| Compound | Symmetry | Case | Method | Result |
|---|---|---|---|---|
| ScTi2N3 | Immm, #71 | (010) surface plane, ScTi2N3 termination above ScTi2N3 | DFT-r2SCAN | surface relaxation Δz of the outer N atoms (relative to the slab center, outward positive) 0.01 Å; surface relaxation Δz of the outer Ti atoms (relative to the slab center, outward positive) -0.16 Å; surface relaxation Δz of the outer Sc atoms (relative to the slab center, outward positive) 0.02 Å |
| Ca6Cu2Sn7 | C2/m, #12 | (100) surface plane, Ca termination above Sn | DFT-r2SCAN | surface relaxation Δz of the outer Ca atoms (relative to the slab center, outward positive) -0.37 Å |
| GaIrS | Pmn2_1, #31 | (010) surface plane, S termination above Ir | DFT-r2SCAN | surface relaxation Δz of the outer S atoms (relative to the slab center, outward positive) 0.14 Å |
| Cu7Ag | P4/mmm, #123 | (100) surface plane, a half-occupied layer of Cu termination above Cu3Ag | DFT-r2SCAN | surface relaxation Δz of the outer Cu atoms (relative to the slab center, outward positive) -0.23 Å |
| LaRu2Si2 | I4/mmm, #139 | (101) surface plane, Si termination above Ru | DFT-r2SCAN | surface relaxation Δz of the outer Si atoms (relative to the slab center, outward positive) -0.06 Å |
| BaSrSi | Pnma, #62 | (001) surface plane, Ba termination above Si | DFT-r2SCAN | surface relaxation Δz of the outer Ba atoms (relative to the slab center, outward positive) 0.05 Å |
| Nd(ClO4)3 | P63/m | (10-11) surface, ending in O (out of 4 O) over O (out of ClO), O (out of ClO), Cl (out of ClO), O, Cl (out of ClO), 3 O (out of 4 O) and O | DFT-r2SCAN | surface relaxation Δz of the outer O atoms (relative to the slab center, outward positive) 0.04 Å |
| CdCl2-type NiI2 | - | (10-110) surface plane, I termination above Ni | r²SCAN+U+rVV10 | surface relaxation Δz of the outer I atoms (relative to the slab center, outward positive) -0.01 Å |
| Nb5Se4 | I4/m, #87 | (100) surface plane, Se termination above Nb | DFT-r2SCAN | surface relaxation Δz of the outer Se atoms (relative to the slab center, outward positive) 0.41 Å |
| ThCr2Si2-type BaZn2P2 | - | (103) surface plane, Zn termination above P | DFT-r2SCAN | surface relaxation Δz of the outer Zn atoms (relative to the slab center, outward positive) -0.25 Å |
| BaNb4O6 | P4/mmm, #123 | (101) surface plane, a half-occupied layer of BaNb termination above NbO2 | DFT-r2SCAN | surface relaxation Δz of the outer Ba atoms (relative to the slab center, outward positive) -0.18 Å; surface relaxation Δz of the outer Nb atoms (relative to the slab center, outward positive) -0.27 Å |
| AgFeS2 | I-42d, #122 | (101) surface plane, a half-occupied layer of S termination above Fe | DFT-r2SCAN | surface relaxation Δz of the outer S atoms (relative to the slab center, outward positive) 0.20 Å |
| Th2Ge | I4/mcm, #140 | (101) surface plane, Th termination above Ge | DFT-r2SCAN | surface relaxation Δz of the outer Th atoms (relative to the slab center, outward positive) -0.19 Å |
| Ti3Pt5 | Ibam | (101) surface, ending in TiPt over TiPt3 | DFT-r2SCAN | surface relaxation Δz of the outer Pt atoms (relative to the slab center, outward positive) -0.04 Å; surface relaxation Δz of the outer Ti atoms (relative to the slab center, outward positive) -0.13 Å |
| DyNiP | P6_3/mmc, #194 | (0001) surface plane, a half-occupied layer of Dy termination above P | DFT-r2SCAN | surface relaxation Δz of the outer Dy atoms (relative to the slab center, outward positive) -0.33 Å |
| SmCrS3 | Pnma | (101) surface, ending in S over Sm | DFT-r2SCAN | surface relaxation Δz of the outer S atoms (relative to the slab center, outward positive) 0.08 Å |